Simulation summary

Ti2MoSi in Ama2, (131) surface by r2SCAN => surface formation energy 2.2 J/m²
Sc3Pt4Zn in P4/mmm by r2SCAN => volumetric mass density 12.14 g cm⁻³, signed distance to the hull of all other phases (positive above) 27 meV per atom, cohesive energy per atom 5.69 eV per atom, Fermi-level density of states 0.40 per eV per atom
HfTi3N5 in C2/m by r2SCAN => net magnetic moment μ 0.0 Bohr magnetons per atom
BaPdF6 in R-3m by r2SCAN => net magnetic moment μ 0.0 Bohr magnetons per atom
rock-salt zirconium monoarsenide, spin-orbit: if heavy by r2SCAN => logarithmic average phonon frequency ω_log 12.5 meV, clean-limit λL (r2SCAN, SOC-corrected where applicable) 45 nm, clean-limit coherence length (r2SCAN, with any SOC correction) 72 nm, relative spread of the superconducting gap over the Fermi surface (r2SCAN, with any SOC correction) 68 %, λ⟨ω²⟩ (r2SCAN, with any SOC correction) 196 meV²
dolomite-type barium titanium borate in R-3 by r2SCANh, of the electrons alone, at long wavelengths => birefringence Δn 0.200, refractive index 1.904
TiFe in Pm-3m, wavelength: 633, thickness: 10 by r2SCAN, for the best-conducting or the mean polarisation (remark: above a zero of ε1 at 0.59 eV that is too damped to count) => lowest plasmon energy for the most conductive or the average polarisation 10.27 eV
Gd5Sc3O12 in P-1 by r2SCAN (remark: the magnetic order is undecided) => net magnetic moment μ 0.3 Bohr magnetons per atom
BePdSe2 in P-4m2, (101) surface by r2SCAN => surface formation energy 0.7 J/m²
Na2PdH2 in I4/mmm by r2SCAN+rVV10 => elastic shear modulus 21 GPa, elastic modulus (E) 51 GPa
Zr7N8 in Fm-3m by r2SCAN => elastic shear modulus 162 GPa, elastic modulus (E) 396 GPa
CaZn2Al2Ge2 in P-3m1 by r2SCAN => room-temperature resistivity 16 μΩ·cm
GeSiS4 in I-4 by HSE06 => theoretical Eg 3.5 eV
CaY7Bi2Se6 in Fm-3m by r2SCAN+rVV10 => volumetric mass density 6.22 g cm⁻³, signed distance to the hull of all other phases (positive above) 56 meV per atom, cohesive energy per atom 5.17 eV per atom, Fermi-level density of states 0.35 per eV per atom
Na7Sr8Mg9 in R-3m by r2SCAN => net magnetic moment μ 0.0 Bohr magnetons per atom
Cr3IrN in Pm-3m by OFR2 => formation energy from the elements -0.4 eV per atom